First-principles data

According to TASK, a-SiO₂/a-InGaZnO₄ interface with a nearby oxygen vacancy (0.3 Å from interface 1 in a-SiO₂, coordinated by 1 In, 1 Si and 1 Zn) (remark: one site in one model; a metastable level in HSE06; the same calculation in HSE06 missed its lab check) has a (+1/0) charge transition level above the a-InGaZnO₄ VBM of 1.57 eV.